Simulation summary

With DFT (LDA), we obtain for In-doped zinc-blende Al0.83Sc0.17N (12.5% of cations replaced) (stress-free, one quasi-random Al34Sc8In6N48 cell) (remark: not checked against measurements) a lattice parameter a of 4.490 angstrom.

With rev-vdW-DF2, we obtain for the reaction AlH2(Cp)* → AlH(Cp)* + H* on Al/Ni-terminated NiAl(110) (remark: this method missed its lab check; no saddle, as the path falls straight to the products) an E_max(proposed path) − E(adsorbed reactant) of 0.04 eV and a maximum energy along the proposed reaction path, relative to the gas-phase reactant of -2.03 eV.

Calculations on non-polar orthorhombic (Pbcn) HfO2 with Ni on 6.25% of the cation sites and compensating vacancies on 3.12% of the O sites (stress-free, one quasi-random Hf30Ni2O62 cell) with DFT-r2SCAN (remark: not checked against measurements) yield a total energy difference with respect to the polar Pca2_1 polymorph of 48.4 meV per formula unit.

With DFT-HSE06, we obtain for Ge incorporated on the Al sublattice in wurtzite AlN (No. 186) (charge 0, spin 1/2, about Cs symmetry, nucleus: N with 3 Al at 1.86 to 1.89 Å and 1 Ge at 2.00 Å, 2.0 Å from the atom with the most spin) (remark: this charge is never the stable one) a spin-up minus spin-down p occupation in the atom's PAW sphere of 0.073 electrons.

With DFT-HSE06, we obtain for a N interstitial defect complexed with a H interstitial defect in 4H-SiC (4H polytype, charge +1, spin 1/2, about Cs symmetry, nucleus: Si with 4 C at 1.84 to 1.88 Å, 2.65 Å from the atom with the most spin, mean of 2 alike) (remark: the isotropic part lacks core polarization) a ²⁹Si Fermi contact term of -44.2 MHz and an anisotropic part b of the silicon-29 hyperfine interaction (where A∥ = a + 2b) of -13.1 MHz.

Calculations on MoO2Cl2 adsorbed on a full inhibitor layer of benzenethiol (bound by PhSH → C6H5* + S* + ½ H2; 2.0 per nm²) on Mo(110) (clean surface) (1.54 nm² cell) with r2SCAN+rVV10 yield a minimum O(molecule)–Mo(surface) distance of 2.07 angstrom, a smallest separation between an Mo atom of the molecule and an S atom of an inhibitor of 2.45 angstrom, a height of the precursor's Mo relative to the undisturbed layer's topmost non-H atom of 0.7 angstrom and a sum of the Bader net atomic charges over the adsorbed molecule of -1.00 e.

Calculations on breakdown of RuCl2(CO)2* into RuCl2(CO)* and CO* on an Ru(0001) surface carrying a preadsorbed I layer of 4.9 atoms per nm² (1.02 nm² cell) with RPBE//rev-vdW-DF2 (remark: the barrier may be too low, as DFT didn't follow the whole path) yield a forward activation barrier from the adsorbed reactant of 1.00 eV and an activation energy of the reverse reaction from the separately adsorbed products of 2.09 eV.

Calculations on an O atom (bonded to 1 Al at 1.82 Å, 1 Ga at 1.90 Å and 1 In at 2.27 Å; bonded to the added Al; 6.5 Å into the amorphous InGaZnO4 from the interface) at Al on Ga's site with added H (charge +1; 6.1 Å into the amorphous InGaZnO4 from the interface) in a stack of amorphous HfO2 on amorphous InGaZnO4 with r2SCAN ΔSCF on HSE06 geometries (remark: atoms' shifts narrowly missed their lab check; one small model of the interface) yield an O 1s XPS peak shift toward higher binding energy from the average position inside the amorphous InGaZnO4 before the defect is introduced of 1.23 eV.

With HSE06 on r2SCAN geometries, we obtain for an O atom (bonded to 2 In and 1 Zn; 3.16 Å from the defect) at interstitial H (charge -1; as H on metal; nearest metals Zn at 1.7 Å, In at 1.9 Å, Ga at 2.9 Å, In at 3.1 Å and Ga at 3.5 Å) in amorphous InGaZnO4 generated with a cooling rate of 270 K/ps (remark: such values missed their lab check; a learned potential made the glass; usually not the lowest form at this charge; includes a lasting rearrangement of the glass) a ¹⁷O QCC (C_Q) of 4.41 MHz.

With r2SCAN on HSE06 geometries, we obtain for a F interstitial defect complexed with a Ga vacancy in α-GaN (charge -1, spin 1/2, about C1 symmetry, nucleus: N with 4 Ga at 1.94 to 1.96 Å, 2.93 Å from the atom with the most spin) (remark: in a test radical the isotropic part was over 25% off the all-electron value) an isotropic ¹⁴N hfcc of 4.73 MHz and an axial part b of the ¹⁴N hyperfine interaction (A∥ = a_iso + 2b) of 2.02 MHz.

With DFT-r2SCAN, we obtain for a Hf interstitial defect in beta-Si3N4 (in the lowest form on its migration path) (remark: the supercell may bias an open shell's anisotropy; not checked against measurements) a lowest principal elastic dipole moment at charge +2 and EF = Ev (positive sign: defect expands the lattice) of 6.2 eV, an intermediate principal value of the elastic dipole tensor (positive = expansive) for charge state +2, Fermi level at the VBM of 8.7 eV and a largest principal value of the elastic dipole tensor in charge state +2 with the Fermi level at the VBM (positive for lattice expansion) of 8.7 eV.

With RPBE//rev-vdW-DF2, we obtain for the reaction SiCl3F* → SiCl3* + F* on Si-terminated TaSi2(10-12) (remark: not checked against measurements) a ΔEr (each adsorbed species calculated separately) of -0.20 eV.

With RPBE//r2SCAN+rVV10, we obtain for the etch step *AsH + HBr(g) → Br (on 2 Ga) + *AsH-H (HBr splitting its H-Br bond) on GaAs(100)-(2×2), ending in As dimers with one H each (1.28 nm² cell) (remark: not checked against measurements) a pre-reaction adsorption energy, negative for a bound state of 0.09 eV and a reaction energy ΔEr from the isolated reactants to the product of -0.50 eV.

With ωB97X-D3(BJ), we obtain for gaseous InCl2I⁺ (doublet, cation of: dichloroiodoindium) a zero-point vibrational energy of 0.076 eV.

Calculations on the surface reaction CH3N(C)CH2CNCH(ads) + O(ads) → CH3N(C)CH2CNC(ads) + OH(ads) on Ni(111) with rev-vdW-DF2 (remark: not checked against measurements) yield a ΔEr (each adsorbed species calculated separately) of 0.00 eV.

With CCSD(T)//ωB97X-D3(BJ), we obtain for electron-impact dissociative attachment of C2H5Cl gas forming C2H5 and Cl⁻ (parent molecule: chloroethane) (remark: not checked against measurements) a thermochemical reaction threshold ΔE(0 K) of 0.03 eV.